Calculated properties

| formula | symmetry | method | density of states within about 0.2 eV of the Fermi level [states/eV per atom] |
|---|---|---|---|
| Ni$_{3}$Cu$_{3}$Al$_{2}$ | No. 166 | r²SCAN | 0.505 |